Cd4 Se1 Te4 Zn1(11-20) surface (space group R3m, rhombohedral), 4.5 Å slab by r²SCAN -> nearest-neighbor distance averaged over all atoms 2.657 angstrom, distance between the top and bottom atomic planes of the slab 2.966 angstrom, minimum interatomic distance 2.570 angstrom
Rh2CoSe6 (space group C2/m) by r²SCAN -> min. optical phonon freq. at Γ (imag. as negative) 84.15 cm^-1